With HSE06, we obtain for Re3B [Cmcm] (r2SCAN structure, axes a < c < b) a Fermi velocity averaged over the Fermi surface of 5.92 ×10⁵ m/s.
Calculations on AlN:Zr with compensating cation vacancies, layered hexagonal with the layers fixed flat, cation-site fractions 12.5% Zr and 4.17% vacant (0 GPa, Al40Zr6N48 quasirandom supercell, single configuration) with r2SCAN (remark: not checked against measurements) yield an a-axis length of 3.353 Å and a c-axis lattice parameter of 4.260 Å.
Calculations on the reaction HfI4 → HfI3* + I* at a full inhibitor layer of butanal (bound by butanal → C4H7O* + ½ H2; 3.8 per nm²) on clean (0001) surface of ruthenium (surface cell area 1.57 nm², p = 10 Pa) with transition-state theory on rev-vdW-DF2//r2SCAN+rVV10 (remark: not checked against measurements; from a constrained structure, not a true saddle; the inhibitors move aside, over an unknown barrier; the rate leaves out the wait in a deeper state, so may be far too fast; the top may be a constrained point on the way into the layer; with estimated vibrations) yield a log₁₀ of the net reaction rate per surface site (s⁻¹) at 150 °C, side reactions ignored of -0.5, a log₁₀ of the net reaction rate per surface site (s⁻¹) at 250 °C, side reactions ignored of -0.8 and a log₁₀ of the net reaction rate per surface site (s⁻¹) at 350 °C, side reactions ignored of -1.0.
With r2SCAN, we obtain for an O atom (bonded to 2 In, 1 Ga and 1 Zn at 1.85 to 2.36 Å) in InGaZnO4 (amorphous, quench rate = 270 K/ps) (quenched, defect-free, sample ID 7) (remark: such values missed their lab check; a learned potential made the glass; the sign means little, as η is near 1) an oxygen-17 quadrupolar coupling C_Q of 2.52 MHz and a ηQ of 0.96.
With PBE0-D3(BJ), we obtain for the gas-phase reaction AsH2Et → AsH + C2H6 a transition-state imaginary wavenumber (magnitude) of 208 cm^-1, a TS As-H bond distance (cleaving bond) of 1.659 Å, a TS As-C bond distance (cleaving bond) of 2.362 Å and a RTS(C-H) for bond formation of 1.264 Å.
With r2SCAN, we obtain for wurtzite AlN co-doped with Mg (4.17% of cation sites) and Hf (4.17% of cation sites) (0 GPa, Al44Mg2Hf2N48 quasirandom supercell, single configuration, one polar domain) (remark: not checked against measurements) a piezoelectric stress coefficient e33 of 1.65 C/m2, a piezoelectric stress coefficient e31 of -0.61 C/m2, a piezoelectric stress coefficient e15 of -0.30 C/m2 and a thin-film piezoelectric stress constant e31,f (clamped) of -1.14 C/m2.
Calculations on the reaction N2O* → N2* + O* on Ni(111) with optB88-vdW//rev-vdW-DF2 (remark: the same calculation in rev-vdW-DF2 missed its lab check) yield an ETS − EIS, with the adsorbed reactant as initial state of 0.08 eV and an apparent activation energy relative to the gas-phase reactant of -0.53 eV.
Calculations on MoOF* → MoF* + O* on Mo(110) with harmonic transition-state theory on r2SCAN+rVV10//rev-vdW-DF2 (remark: the same calculation in rev-vdW-DF2 missed its lab check on barriers) yield a base-10 logarithm of the forward reaction rate constant in s⁻¹ at 200 °C of 5.6, a base-10 logarithm of the forward reaction rate constant in s⁻¹ at 300 °C of 6.8, a base-10 logarithm of the forward reaction rate constant in s⁻¹ at 400 °C of 7.7 and a lg(k_rev/s⁻¹) at 300 °C, site-normalised, unit coverages of 5.3.
With HSE06 + transition-state theory with a kT/h prefactor, we obtain for near-interface oxygen vacancy in a-Al2O3/a-InGa3Zn2O8 (1.2 Å into the amorphous Al2O3 from interface 1, total charge 0, reaction: the O vacancy + H2 → 2 H on its cations) (remark: one path at one site in one model; not checked against measurements) an order of magnitude, log10(k/s⁻¹), of the forward rate with zero-point vibrational energy correction at 125 °C of 6.6 and an order of magnitude, log10(k/s⁻¹), of the forward rate with zero-point vibrational energy correction at 400 °C of 9.4.
Calculations on the aqueous [Al(C3H3O4)(H2O)4]²⁺ ion (octahedral, singlet, ligand bound by 2 carboxyl O, protonated at carboxyl O; ligand, in any protonation state: malonate) with ωB97M-V/SMD//B3LYP-D4 with 12 explicit outer waters yield a total IAO charge on the outer water molecules of 0.77 e.
With r2SCAN+rVV10, we obtain for monoclinic (P21/c) ZrO2 with Ga on 6.25% of the cation sites and compensating vacancies on 1.56% of the O sites (clamped to the polar phase's (111) plane at +2% biaxial strain, in its own lowest orientation, one quasi-random Zr30Ga2O63 cell) (remark: not checked against measurements) an ε∞ (mean) of 4.97.
Calculations on a hole-induced peroxide defect (self-trapped holes, net charge +2) in amorphous In-Ga-Zn oxide of atomic ratio In:Ga:Zn = 4:2:3 (on atoms within a few Å of an O site at the VBM, initially bonded to Zn (1.90 Å), In (2.04 Å) and In (2.17 Å), EF at the CBM, relative to the pristine film) with HISS (remark: a learned potential made the glass; not checked against measurements, and a related check on crystals missed; one site in one model) yield a defect formation energy E^f[X^q] for q = +2 of 3.02 eV.
Calculations on a surface F atom (bonded to Hf, and to Al of the adsorbate; 0.1 Å above the adsorbate-free surface's top heavy atom; one of 2 alike) beside reacted AlMe3 (split into CH3Al (on F) and C2H6 (with no bond to the surface)) on fluorinated monoclinic HfO2(-111) surface (18.3 F/nm²) (surface coverage 0.76 nm⁻²) with r2SCAN ΔSCF on r2SCAN+rVV10 geometries (remark: its lab check passed, but had no case like this; the surface is metastable, as it has a lower form; other products may be lower) yield a F 1s core ionization energy (relative to the vacuum level of the surface with no adsorbate, calibrated using one experimental peak) of 693.94 eV.
With CCSD(T)//ωB97X-D3(BJ), we obtain for the gas-phase dissociative electron attachment e⁻ + Et2S → CH3CH2SCH2⁻ + CH3 (parent molecule: diethyl sulfide) (remark: not checked against measurements) a thermodynamic threshold (T = 0 K) of 2.83 eV.
With r2SCAN + harmonic transition-state theory, we obtain for host In-O bond close to the interface of an amorphous Al2O3 film on amorphous InGaZn4O7 (2.0 Å into the amorphous InGaZn4O7 from interface 2, total charge 0, reaction: among the atoms of In-O + HF, a step that breaks In-O, Zn-F, Zn-O, Zn-O, O-H and Al-O and forms In-F, Zn-O, Zn-O, Zn-F, O-Al, Al-O and O-H) (remark: one path at one site in one model; a more direct path may be much lower; only H's modes are counted; no tunnelling; not checked against measurements) a H/D KIE for the forward step at 125 °C of 1.8, a H/D KIE for the forward step at 400 °C of 1.5, a ratio of reverse rate constants for H and D, kr(H)/kr(D), at 125 °C of 2.1 and a ratio of reverse rate constants for H and D, kr(H)/kr(D), at 400 °C of 1.7.
Calculations on gaseous SnMeCl3 (name: trichloro(methyl)tin) with ωB97M-V//ωB97X-D3(BJ) yield a proportion of Cl 3p character in the vertically ionised molecular orbital of 59 %, a proportion of C 2p character in the vertically ionised molecular orbital of 32 % and a root-mean-square radius of the orbital emptied on vertical ionisation of 2.4 Å.